Simulation summary

| formula | space group | case | functional | result |
|---|---|---|---|---|
| Co6BSiGe | P-6 | spins ferromagnetic | DFT (LDA) | net magnetic moment 0.45 μB per atom |
| ordered Mg0.5Zn0.5Se | P-6m2 | - | DFT-r2SCAN | volume 23.5 Å³ per atom |